Simulation summary

compound, space group, system, theory, "shortest Nb–N bond length, q = -2 [angstrom]", displacement of Nb from the lattice site in charge state -2 [angstrom], "shortest Nb–N bond length, q = -3 [angstrom]", displacement of Nb from the lattice site in charge state -3 [angstrom]
silicon carbodiimide nitride (Si₂CN₄), Aea2, niobium dopant on a silicon site (NbSi), DD-RSH-CAM, 1.89, 0.77, 2.03, 0.33